Simulation summary

tetragonal CrLi$_{2}$NaO$_{4}$ (I-42m, tetragonal), Ca atom occupying a Na lattice site (CaNa), 1 of 4 replaced by DFT-PBEsol -> energy of substitution -2.16 eV
fischesserite AuAg$_{3}$Se$_{2}$, Hg atom occupying an Au lattice site (HgAu), 1 of 4 replaced by TPSS (remark: doubtful: it includes the strain energy of another functional's geometry) -> energy of substitution 0.41 eV
1T-niobium disulfide, N atom occupying a S lattice site (NS), 1 of 18 replaced by rVV10 -> energy of substitution 0.83 eV
CdHgS2 (I-42d), Zn substituting for Cd, 1 in 8 by DFT-r2SCAN -> energy of substitution -0.25 eV
chalcopyrite CuInS2 (I-42d), Ag substituting for In, 1 in 8 by SevenNet-0+D3(BJ) (machine-learned potential) -> energy of substitution 1.61 eV
tetragonal SnGaAg$_{2}$Sr (I4mm, tetragonal), Cu atom occupying an Ag lattice site (CuAg), 1 of 10 replaced by DFT-PBEsol -> energy of substitution 0.18 eV
tetragonal SnIn$_{3}$Zn$_{4}$Ba$_{2}$ (P-4m2, tetragonal), Li atom occupying a Zn lattice site (LiZn) (site 2 of 3), 1 of 16 replaced by DFT-r2SCAN -> energy of substitution -0.15 eV
Sr2CuZn7 (C222), Ni substituting for Zn (site 4 of 5), 1 in 21 by DFT-PBEsol -> energy of substitution 0.19 eV
triclinic In$_{2}$PSb (P-1, triclinic), Ge atom occupying a P lattice site (GeP) (6-fold site), 1 of 9 replaced by SevenNet-l3i5 (machine-learned potential) -> energy of substitution 0.35 eV
tetragonal LaMg$_{2}$Si$_{2}$ (P4/mmm, tetragonal), Zn atom occupying a Si lattice site (ZnSi), 1 of 16 replaced by BEEF-vdW (remark: doubtful: it includes the strain energy of another functional's geometry) -> energy of substitution 0.53 eV
trigonal ZnHg$_{5}$S$_{3}$Se$_{3}$ (P3m1, trigonal), Sb atom occupying a Se lattice site (SbSe) (site 1 of 3), 1 of 9 replaced by DFT-HSE06 -> energy of substitution 1.52 eV
tetragonal ZnAgPS$_{4}$ (I-4, tetragonal), Ge atom occupying a P lattice site (GeP), 1 of 5 replaced by DFT-PBEsol -> energy of substitution 0.66 eV
LaY3Ga4 (P4/mmm), Pb substituting for Ga, 1 in 16 by DFT-PBEsol -> energy of substitution 0.39 eV
LaCuIn (P31m), Zn substituting for In, 1 in 9 by PET-OMAD-S (machine-learned potential) -> energy of substitution 0.58 eV
orthorhombic Zn$_{5}$Mg$_{2}$Te$_{7}$ (Imm2, orthorhombic), Al atom occupying a Zn lattice site (AlZn) (site 2 of 3), 1 of 10 replaced by r²SCAN+SOC (remark: doubtful: it includes the strain energy of another functional's geometry) -> energy of substitution 1.43 eV
trigonal ZnCo$_{2}$ScGe$_{2}$ (P-3m1, trigonal), Mg atom occupying a Zn lattice site (MgZn), 1 of 6 replaced by DFT (LDA) (remark: doubtful: it includes the strain energy of another functional's geometry) -> energy of substitution 0.12 eV
orthorhombic GaBP$_{2}$ (Pmc2$_{1}$, orthorhombic), Ge atom occupying a Ga lattice site (GeGa), 1 of 8 replaced by PET-MAD-S 1.6 (machine-learned potential) -> energy of substitution 0.70 eV
monoclinic RuZr$_{5}$ (C2/m, monoclinic), Ti atom occupying a Zr lattice site (TiZr) (13-fold site), 1 of 30 replaced by DFT-HSE06 -> energy of substitution 0.30 eV
cadmium bromide, Tl atom occupying a Cd lattice site (TlCd) in a sheet, 1 of 12 replaced by r²SCAN+rVV10 -> energy of substitution 1.57 eV
tetragonal BiAu$_{3}$Pd$_{12}$ (P4/mmm, tetragonal), Li atom occupying a Pd lattice site (LiPd) (site 3 of 5), 1 of 24 replaced by SCAN+rVV10 (remark: doubtful: it includes the strain energy of another functional's geometry) -> energy of substitution -1.18 eV
L12 Fe$_{3}$Ge, Ni atom occupying a Ge lattice site (NiGe), 1 of 8 replaced by DFT-PBEsol -> energy of substitution 0.39 eV
orthorhombic barium titanate (Amm2, orthorhombic), Y atom occupying a Ba lattice site (YBa), 1 of 8 replaced by rev-vdW-DF2 -> energy of substitution -0.20 eV
orthorhombic Zn$_{4}$Cu$_{3}$Pt (Pmma, orthorhombic), Ga atom occupying a Zn lattice site (GaZn) (site 2 of 2), 1 of 16 replaced by DFT-HSE06 -> energy of substitution -0.16 eV
gamma2-Al$_{8}$Cr$_{5}$, Ga atom occupying an Al lattice site (GaAl) (next to 9 Al and 3 Cr), 1 of 16 replaced by optPBE-vdW (remark: doubtful: it includes the strain energy of another functional's geometry) -> energy of substitution 0.42 eV
rhombohedral potassium tribromide (R-3m, rhombohedral), Se atom occupying a Br lattice site (SeBr) (2-fold site), 1 of 24 replaced by DFT-HSE06 (remark: doubtful: the run may have ended in a false, metastable or unconverged electronic or spin state) -> energy of substitution 1.45 eV
tetragonal Al$_{3}$Rh (P4$_{2}$/mnm, tetragonal), Fe atom occupying a Rh lattice site (FeRh), 1 of 8 replaced by PET-OMat-S (machine-learned potential) -> energy of substitution 0.86 eV
rhombohedral GaInP$_{2}$ (R-3m, rhombohedral), Cd atom occupying an In lattice site (CdIn), 1 of 8 replaced by PET-OMat-S (machine-learned potential) -> energy of substitution 0.49 eV
tetragonal PdCs$_{2}$F$_{4}$ (P4/mmm, tetragonal), Ba atom occupying a Cs lattice site (BaCs), 1 of 8 replaced by DFT-PBEsol -> energy of substitution -2.05 eV
hexagonal NbTa$_{2}$N$_{3}$ (P6$_{3}$/mmc, hexagonal), Ti atom occupying a Ta lattice site (TiTa), 1 of 16 replaced by mBEEF (remark: doubtful: it includes the strain energy of another functional's geometry) -> energy of substitution -1.17 eV
trigonal GaInPSb (P3m1, trigonal), Si atom occupying a P lattice site (SiP), 1 of 9 replaced by BLYP (remark: doubtful: it includes the strain energy of another functional's geometry) -> energy of substitution 1.10 eV
HfSn3S2Se6 (P2/m), Cl substituting for S, 1 in 4 by r²SCAN+rVV10 -> energy of substitution -0.63 eV
A15 IrCr$_{3}$, Li atom occupying an Ir lattice site (LiIr), 1 of 8 replaced by r²SCAN-L -> energy of substitution 1.67 eV